Q: What does HSE06 give for O-site N near the a-Al2O3/a-InGa3Zn2O8 interface (site in the amorphous InGa3Zn2O8 film, 6.3 Å off interface 1, bonds to 1 gallium, 2 indium and 1 zinc) (remark: one site in one model; a metastable level; the glass itself may hold the carrier; includes a wider rearrangement of the stack; a lower state of another sort isn't counted; not converged with the cell's size; an unsure charge correction; this method missed its lab check)?
A: The trap energy E_T − E_V for the +5/+4 transition, with respect to the a-InGa3Zn2O8 valence band is 2.23 eV, the depth of the (+5/+4) defect level below the conduction band edge of amorphous InGa3Zn2O8 is 0.63 eV, the trap energy E_T − E_V for the +5/+4 transition, with respect to the a-Al2O3 valence band is 2.01 eV, the depth of the (+5/+4) defect level below the conduction band edge of amorphous Al2O3 is 3.43 eV, the trap energy E_T − E_V for the +4/+3 transition, with respect to the a-InGa3Zn2O8 valence band is 2.15 eV and the depth of the (+4/+3) defect level below the conduction band edge of amorphous InGa3Zn2O8 is 0.71 eV.

Task: estimate the TASK result for O-site N near the a-HfO2/a-InGa3Zn2O8 interface (0.6 Å from interface 1 on the amorphous InGa3Zn2O8 side) (remark: one site in one model; a metastable level in HSE06; includes a wider rearrangement of the stack; the same calculation in HSE06 missed its lab check).
Answer: trap energy E_T − E_V for the +4/+3 transition, with respect to the a-InGa3Zn2O8 valence band 1.31 eV